{"formula": "Mn3ZnC", "sg": "Pm-3m", "xc": "PBEsol", "magnetic moment [Bohr magnetons per atom]": 1.2, "observed": "saturation moment per atom 0.6 μB (perovskite)"}
{"formula": "ordered ZnS0.4Se0.4Te0.2", "sg": "R3m", "case": "+0.8% (0001) biaxial strain", "xc": "PBEsol", "mean atomic volume [Å³/atom]": 22}